First-principles data

crystal & space group & method & result \\
\hline
GaIn$_2$Tl$_5$Se$_8$ & P-42m & r2SCAN+rVV10 & minimum Ga–Se interatomic distance 2.46 Å; minimum In–Se interatomic distance 2.62 Å; minimum Tl–Se interatomic distance 2.68 Å; first-neighbor distance r(Tl–Tl) 3.39 Å \\
Pd8Ga & I4/mmm & r²SCAN & first-neighbor distance r(Pd–Pd) 2.71 Å; minimum Pd–Ga interatomic distance 2.73 Å \\
IrMg$_2$CuO$_6$ & P2$_1$/c & r2SCAN+U & minimum Cu–O interatomic distance 1.89 Å; minimum Ir–O interatomic distance 1.90 Å; minimum Mg–O interatomic distance 2.01 Å \\
SnGa$_2$Ba$_5$ & I4/mcm & r²SCAN & first-neighbor distance r(Ga–Ga) 2.50 Å; minimum Ba–Ga interatomic distance 3.56 Å; minimum Ba–Sn interatomic distance 3.71 Å \\